As2Se3 glass, reaction Se-Se + H2 → Se-H + H-Se of one molecule with one Se-Se bond, d(Se–Se) = 2.36 Å for a single typical bond, attacked Se: 1 Se, 1 As, leaving Se: 1 Se, 1 As, 97° to the bond / PBE0-D3(BJ) on r2SCAN+rVV10 geometries (remark: the same calculation in r2SCAN+rVV10 missed its lab check on reaction energies; a learned potential made the glass) / energy of reaction from the separated gas molecule and glass, negative when energetically favored: -0.05 eV
hydroxylated α-Al2O3(0001) with 15.3 bridging OH/nm², reaction O-H* + (O)2BCl* → (O)3B* + HCl (later ligand exchange; following O-H* + BCl3 → O-BCl2* + HCl and then O-H* + O-BCl2* → (O)2BCl* + HCl; the grafted B is bonded to two O and one OH of the surface), periodic surface cell, 1.37 nm² / ωB97M-V//r2SCAN+rVV10 (remark: not checked against measurements) / reaction energy to the separated products: 0.34 eV / E_rxn, adsorbed final state, no desorption: -0.10 eV / energy cost of desorbing the gaseous product from the surface: 0.44 eV
Ru(10-10) whose terrace holds 6.5 Cl atoms per nm², etch step *RuOCl + *Cl → RuOCl2(g) (the Ru is an adatom, and takes Cl from the terrace), 0.92 nm^2 surface supercell / RPBE//r2SCAN+rVV10 (remark: not checked against measurements; its electronic state is in doubt; r2SCAN+rVV10's magnetism here may be an artefact) / energy of reaction to the adsorbed products, desorption energy not included: 0.31 eV / reaction energy to the adsorbed product in its lowest form found: -0.14 eV
elementary step cyclo[CH(SiH2)CHCHCHCH]_ads → Cp_ads + SiH2_ads at the silicon/titanium-terminated Ti5Si3(0001) surface / r2SCAN+rVV10//rev-vdW-DF2 (remark: not checked against measurements; run without spin, with rev-vdW-DF2's change with spin added; the program warned about an electronic state) / reaction energy for separately adsorbed reactants and products: -0.99 eV
the reaction Si3H8* → SiH3SiH2* + SiH3* on Ni-terminated δ-Ni2Si(100) (axes b < a < c) precovered with 5.7 CO per nm², 1.05 nm² cell / RPBE//rev-vdW-DF2 (remark: not checked against measurements; the layer rearranges into a higher form than its reference, and a lower one may exist; it may split as it lands) / reaction energy for separately adsorbed reactants and products: -0.73 eV
reaction Cu(P(CH3)3)(acac)* + H* → Cu(P(CH3)3)* + Hacac* on Al/Cu-terminated η2-CuAl(001) (axes b < c < a), Hacac: acetylacetone (enol), acac: acetylacetonate / r2SCAN+rVV10//rev-vdW-DF2 (remark: this method puts whole depositions too far uphill) / reaction energy for separately adsorbed reactants and products: -0.32 eV
reaction Al(CH3CH(CH2)CH3)(Me-amd)* → Al(CH3CH(CH2)CH3)* + Me-amd* on Al/Cu-terminated θ-CuAl2(101), Me-amd: N,N'-dimethylacetamidinate / optB88-vdW//rev-vdW-DF2 (remark: this method puts whole depositions too far uphill) / reaction energy for separately adsorbed reactants and products: 0.36 eV
reaction Si2H6* → SiH3SiH2* + H* on Co/Si-terminated CoSi(100) precovered with 1.9 (Cp) per nm², cell cross-section 1.56 nm^2 / r2SCAN+rVV10//rev-vdW-DF2 (remark: not checked against measurements; it may split as it lands; the slab's lower magnetic state isn't used) / reaction energy for separately adsorbed reactants and products: -0.56 eV